Calculated properties

Formula, Symmetry, Method, D_calc [g/cm3], Energy of cohesion [eV per atom], experimental value
KMg4BiP2, R-3m, r2SCAN+rVV10, 3.28, 2.86, -
NbO2F, Pmma, r2SCAN+rVV10, 4.01, 6.42, NbO2F (Pm-3m): density 4 g/cm³